Computed values

uncovered (0001) face of ruthenium, surface Ru atom (bonded to 9 Ru, and to C of the adsorbate; level with the adsorbate-free surface's top heavy atom; one of 3 alike) beside reacted tricarbonyl(1,3-cyclohexadiene)ruthenium (split into C8H8O2Ru (on Ru) and CO (on Ru)), areal coverage of 0.99 per square nanometer; r2SCAN+rVV10 (remark: other products may be lower); shortest bond length Ru-Ru 2.61 Å; longest bond length Ru-Ru 2.76 Å; bond length Ru-C (to the adsorbate) 2.07 Å